rhombohedral calcium magnesium sulfide CaMgS2 (R-3m, #166) by HSE -> magnetic moment 0.00 μB/atom
Ca6Al7O16 (I-43d), neutral O vacancy by r²SCAN -> change of the net moment by a vacancy 0.00 μB
hexagonal As1 P2 Sr3 (P-62m, #189), (10-10) face by the study of adsorption in HSE06 (starting from r2SCAN's structures) -> adsorption energy of O by HSE06 -0.39 eV, adsorption energy of S by HSE06 -1.58 eV, adsorption energy of O less that of S by HSE06 1.20 eV
tetragonal Be1 Ge1 P2 (I-42d, #122), no spin by r²SCAN -> density 3.41 g/cm³, cohesive energy 3.95 eV/atom
tetragonal tantalum niobium carbide TaNb4C4 (I4/m, #87), dilute limit of B doping by r²SCAN -> heat of solution of B on C's site -0.66 eV, heat of solution of B on C's site at saturation 0.47 eV, change of volume by one atom of B on C's site 2.4 Å³
orthorhombic intermetallic Th2Ni5Rh5 (Pmmm, #47) by r²SCAN -> magnetic moment 0.00 μB/atom
Al2GeSe (I-42d), anion: Se by r2SCAN+rVV10 -> energy of hydrolysis to H2Se -1.13 eV per H₂O
monoclinic Hg1 O7 P2 Pd1 (C2/c, #15) by HSE -> theoretical band gap 3.42 eV
tetragonal Ag1 La1 O1 Se1 (P4/nmm, #129), (1 0 1) face by r²SCAN -> surface energy 0.80 J/m2
orthorhombic plumbic oxide (PbO2) (Pnma, #62), He_{i} by r²SCAN -> binding energy of one added He atom -0.78 eV, volume that one added He atom takes up 4.7 Å³, change of the cell's net moment with one He atom added 0.00 μB
rhombohedral intermetallic Fe3Al13 (R3c, #161) by r²SCAN -> bulk modulus 127 GPa
CuGeAsTe (R3m), interstitial N by r2SCAN+rVV10 -> binding energy of one added N atom -1.33 eV, volume that one added N atom takes up 7.7 Å³, change of the cell's net moment with one N atom added 0.00 μB
BaGe3 (P63/mmc) by r2SCAN+rVV10 -> magnetic moment 0.00 μB/atom
GaSiO3 (P21) by HSE -> theoretical least direct gap 3.89 eV
rhombohedral Nb15 O64 Sb1 Sr24 (R3m, #160) by r²SCAN -> formation energy -3.09 eV/atom
Al2Si4O10(O2) (P-1) by r2SCAN+rVV10 -> theoretical band gap 3.86 eV
trigonal Al1 Ge1 Se3 (P-31m, #162) by r²SCAN -> shear modulus 15 GPa, Young's modulus 37 GPa
B2 LuIr (Pm-3m) by r²SCAN -> formation energy -1.01 eV/atom [experiment: formation enthalpy -171 kJ/mol (298 K, high temperature calorimetry)]
tetragonal ordered Hg0.25Cd0.75Se (P-4m2, #115) by r2SCAN+rVV10 -> theoretical band gap 0.53 eV
orthorhombic palladium tin selenide PdSnSe2 (Pbcm, #57) by r²SCAN -> shear modulus 20 GPa, Young's modulus 54 GPa
orthorhombic intermetallic LaPdIn4 (Cmcm, #63) by r²SCAN -> formation energy -0.64 eV/atom
orthorhombic intermetallic Co3Pt5 (Cmmm, #65), Se_{i} by r²SCAN (remark: with the framework broken) -> binding energy of one added Se atom -3.30 eV
monoclinic ordered AgIn0.5Ga0.5TeSe (C2, #5) by r2SCAN+rVV10 -> density 5.85 g/cm³, energy above competing phases 23 meV/atom, cohesive energy 3.18 eV/atom
monoclinic I3 Te1 Zn2 (P21/c, #14) by DD-r2SCANH with spin-orbit coupling -> theoretical band gap 3.20 eV